First-principles data

Crystal	Symmetry	Case	Method	Result
Cd5ZnS5Te	Cm	-	r²SCAN	calculated widest DOS gap near the Fermi level EF 0.954 eV; calculated energy gap between occupied and unoccupied states 0.954 eV
Hf2TiN3 (100) surface	P21/m	16.2 Å film	r²SCAN	work function φ 3.94 eV